Calculated properties

- low-cristobalite SiO₂(101) with surface fluorine at an areal density of 4.9 nm⁻², N atom (bonded to 2 C and Si, and to Si of the surface) of intact adsorbed SiMe2(NMe2)2, coverage 0.61 per nm²: r2SCAN+rVV10 length of the N–C bond 1.49 Å, length of the N–Si bond 1.87 Å, adsorbate–surface N–Si bond length 2.04 Å, perpendicular height above the outermost heavy atom of the adsorbate-free substrate 0.6 Å